Calculated properties

Compound & System & Theory & Remark & Result \\
\hline
zincite (zinc oxide) & sulfur-for-oxygen substitution, N↑ − N↓ equivalent to 0 μB at q = +2 and 1 μB at q = +1 & HISS & one charge is never the lowest (negative U); this method missed its lab check & transition level above valence band (+2/+1) 0.73 eV; transition level below conduction band (+2/+1) 2.73 eV \\
a single Nb adatom on bare TiN(111), ending in Ti & unreacted with the surface & RPBE & the same calculation in r2SCAN+rVV10 missed its lab check; the program warned about an electronic state; the slab's magnetism may be an artefact & binding energy against the free atom (positive if bound) 5.01 eV \\
a bilayer of GaSe-type In2SeTe (Se-In-In-Te from the bottom) in AbbA BaaB stacking & sites lettered from the bottom, anions in capitals & rev-vdW-DF2 with spin-orbit coupling & not checked against measurements & valence band maximum relative to the vacuum above (at Γ) -4.993 eV; share of the valence band maximum on layer 1 from the bottom 99 %; share of the valence band maximum on layer 2 from the bottom 1 %; conduction band minimum relative to the vacuum above (at Γ) -4.515 eV; share of the conduction band minimum on layer 1 from the bottom 38 %; share of the conduction band minimum on layer 2 from the bottom 62 % \\
H-terminated Si$_{0.5}$Ge$_{0.5}$(100)-(2×1) with one H per dimer atom & etch step (*Ge)2(*SiH)Ge• + SF6(g) → (*Ge)2(*SiH)GeF + SF5(g) (the dangling bond taking F from SF6), 1.22 nm² supercell & HSE06-D3(BJ)//r2SCAN+rVV10 with a ωB97M-V cluster correction & r2SCAN+rVV10 missed its lab check on barriers; one random arrangement of the alloy; semilocal DFT tends to lower or remove radicals' barriers & activation barrier (from the adsorbed state) 0.88 eV; transition-state energy (relative to the separated reactants) 0.65 eV; reverse barrier (from the adsorbed products) 1.37 eV; overall barrier (largest rise from any state to a later one, desorption included) 0.88 eV \\